AlRuZr(100) surface [Cmcm], 8.2 Å thick; HSE06 hybrid DFT; calculated bandgap energy: 0.00 eV
Ag2S3 [Fdd2], (010) surface, 12.3 Å film; r2SCAN+D3(BJ)-ATM; calculated bandgap energy: 1.58 eV
LaScPd2 [P4/mmm]; HSE06 hybrid DFT; calculated bandgap energy: 0.00 eV
AuCoCuNNi [Pmmm]; DFT (PBEsol); calculated bandgap energy: 0.00 eV
Cu₂NiTi(100) surface [P4/nmm], 9.2 Å thick; r2SCAN meta-GGA; calculated bandgap energy: 0.00 eV
Pb8Te [I4/mmm], (001) surface, 7.5 Å film; HSEsol; calculated bandgap energy: 0.00 eV
LuTeH [P-6m2]; HISS; calculated bandgap energy: 2.43 eV
Ge₂Si(001) surface [C2], H-passivated thin film, t = 12.1 Å; HSE06 hybrid DFT; calculated bandgap energy: 1.95 eV
Ag₂BiHg₆O₁₂Sb [R3̄]; evGW0@PBEsol; calculated bandgap energy: 1.62 eV
AgBa₂Sr(100) surface [Pnma], 12.7 Å thick; vdW-DF-cx; calculated bandgap energy: 0.00 eV
C₂InSnTi₄ [P6̄m2]; HSE12s; calculated bandgap energy: 0.00 eV
HfZrMoIr [F-43m], (110) surface, 11.5 Å film; TASK; calculated bandgap energy: 0.00 eV